First-principles data

r2SCAN on HSE06 geometries run on alpha-quartz SiO2 (P3221), N-Na pair (N_O–Na_i), charge +1, spin 1/2, about C1 symmetry, nucleus: O with 2 Si at 1.60 to 1.62 Å, 2.68 Å from the atom with the most spin finished: ¹⁷O quadrupolar coupling constant CQ = -4.76 MHz, site spin magnetisation (Voronoi-cell integration) = 0.044 electrons